Calculated properties

Formula  Space group  System  Method  Remark  Result
Ta-Pd-Zn compound TaPdZn2  P4/mmm, tetragonal  (110) face, 4.1 Å slab  HSE12  doubtful: the k-mesh, or the interpolation on it, may be too coarse  work function 4.28 eV
Mn-Fe-Ni compound MnFe2Ni3  Amm2, orthorhombic  (010) face, 6.9 Å slab  LDA  doubtful: it includes the strain energy of another functional's geometry  surface energy 3.09 J/m²
Hf-Co-Pt compound Hf12Co3Pt  Fm-3, cubic  -  MACE-MPA-0 (machine-learned potential)  doubtful: the cell and its end members may not have kept one structure  energy of mixing from Hf3Pt and Hf3Co in the Pm-3n structure -8.261 meV/atom
zircon VLuO4  -  point defect Ni_V, 1/6 substitution  PBEsol  doubtful  substitution energy 9.01 eV
Rh3Pt  P4/mmm  (110) surface, 5.7 Å film  r2SCAN  -  work function 5.15 eV
iron silicide (Fe15Si)  Pm-3m, cubic  neutral point defect V_Fe (site 2 of 4), calculated in a cell of 32 atoms  r²SCAN+rVV10  -  density of states within about 0.4 eV of the Fermi level 0.615 states/eV per atom; spin polarisation near the Fermi level -47.07 %; net spin moment of the cell 75.95 μB; largest spin moment on one atom 2.936 μB
Y-Ni-Cu compound YNiCu  -  slab cut parallel to the (110) plane, ~9 Å thick, indexed on the ordered crystal's axes, outermost Cu replaced by Au  mBEEF  -  density of states within about 0.2 eV of the Fermi level 0.607 states/eV per atom
magnesium zirconium nitride (MgZrN2)  Pnma, orthorhombic  (001) face, 11.1 Å slab  PBEsol  -  surface energy 1.52 J/m²
lead oxide (PbO2)  Pnma, orthorhombic  point defect Y_Pb, 1/8 substitution  HSE06  doubtful: a missing or small moment may come from starting with too little spin, or none  substitution energy -5.23 eV
BiCdS2Cl(100) surface  C2/m, monoclinic  12.7 Å slab  r2SCAN  -  electron affinity 4.13 eV
beta-TeI  C2/m  sheet, 1 layer  LDA  -  mean electron mass 0.32 electron masses
lithium calcium uranium fluoride (LiCaUF8)  I-4, tetragonal  neutral point defect V_F (3-fold site), calculated in a cell of 33 atoms  r2SCAN  doubtful: the moment doesn't fit the electron count, so bands are partly filled on this k-mesh  net spin moment of the cell 1.104 μB; largest spin moment on one atom 1.467 μB
Ti-Cr compound TiCr2  -  slab cut parallel to the (10-10) plane, t ≈ 8 Å, outermost Cr atoms replaced with Mn  optPBE-vdW  -  work function 4.23 eV
aluminum bismuth sulfide (AlBiS2)  R-3m, rhombohedral  (11-20) face, 10.5 Å slab  r2SCAN  -  computed band gap 0.54 eV
Co2Te2ClBr  Pmm2  sheet, 1 layer  r2SCAN  doubtful: it includes the strain energy of another functional's geometry  energy of formation -0.37 eV per atom
Ir-Co compound Ir3Co  R-3m, rhombohedral  (11-20) face, 4.0 Å slab  PBEsol+DMFT  -  largest lasting moment of a d shell in the paramagnet 1.030 μB; largest instantaneous moment of a d shell 1.744 μB; mass enhancement of the quasiparticles 1.824